Simulation summary

r2SCAN run on ruthenium aluminide in #221, Ge(Ru) center (remark: not checked against measurements) finished: formation energy above that of the most favorable Ge site, at the Ru-rich extreme where the formation energy of a native defect falls to zero = 2.24 eV, formation energy above that of the most favorable Ge site, at the Al-rich extreme where the formation energy of a native defect falls to zero = 0.34 eV, formation energy relative to the most stable Ge site, at the midpoint of the chemical potential range = 1.29 eV
r2SCAN run on rhodium silicide in #62, Ge(Rh) center (remark: not checked against measurements) finished: formation energy above that of the most favorable Ge site, at the Rh-rich extreme where the formation energy of a native defect falls to zero = 6.00 eV, formation energy above that of the most favorable Ge site, at the Si-rich extreme where the formation energy of a native defect falls to zero = 0.00 eV, formation energy relative to the most stable Ge site, at the midpoint of the chemical potential range = 2.90 eV
RPBE run on niobium disilicide in #180, Ge(Si) center (remark: not checked against measurements) finished: formation energy above that of the most favorable Ge site, at the Nb-rich extreme where the formation energy of a native defect falls to zero = 0.00 eV, formation energy above that of the most favorable Ge site, at the Si-rich extreme where the formation energy of a native defect falls to zero = 0.06 eV, formation energy relative to the most stable Ge site, at the midpoint of the chemical potential range = 0.00 eV
r2SCAN run on molybdenum disilicide in #139, Ge(Si) center (remark: not checked against measurements) finished: formation energy above that of the most favorable Ge site, at the Mo-rich extreme where the formation energy of a native defect falls to zero = 0.00 eV, formation energy above that of the most favorable Ge site, at the Si-rich extreme where the formation energy of a native defect falls to zero = 0.00 eV, formation energy relative to the most stable Ge site, at the midpoint of the chemical potential range = 0.00 eV
r2SCAN run on titanium monosilicide in #62, Ge(Ti) center (remark: not checked against measurements) finished: formation energy above that of the most favorable Ge site, at the Ti-rich extreme where the formation energy of a native defect falls to zero = 6.86 eV, formation energy above that of the most favorable Ge site, at the Si-rich extreme where the formation energy of a native defect falls to zero = 0.00 eV, formation energy relative to the most stable Ge site, at the midpoint of the chemical potential range = 3.35 eV
r2SCAN run on platinum silicide in #62, Ge(Pt) center (remark: not checked against measurements; the crystal distorts easily, so it may depend on the cell) finished: formation energy above that of the most favorable Ge site, at the Pt-rich extreme where the formation energy of a native defect falls to zero = 2.56 eV, formation energy above that of the most favorable Ge site, at the Si-rich extreme where the formation energy of a native defect falls to zero = 1.45 eV, formation energy relative to the most stable Ge site, at the midpoint of the chemical potential range = 2.00 eV
r2SCAN run on scandium trialuminide in #221, Ge(Sc) center (remark: not checked against measurements) finished: formation energy above that of the most favorable Ge site, at the Al-rich extreme where the formation energy of a native defect falls to zero = 0.56 eV, formation energy above that of the most favorable Ge site, at the Sc-rich extreme where the formation energy of a native defect falls to zero = 4.02 eV, formation energy relative to the most stable Ge site, at the midpoint of the chemical potential range = 2.29 eV
RPBE run on nickel monosilicide in #62, Ge(Si) center (remark: not checked against measurements) finished: formation energy above that of the most favorable Ge site, at the Ni-rich extreme where the formation energy of a native defect falls to zero = 0.00 eV, formation energy above that of the most favorable Ge site, at the Si-rich extreme where the formation energy of a native defect falls to zero = 0.00 eV, formation energy relative to the most stable Ge site, at the midpoint of the chemical potential range = 0.00 eV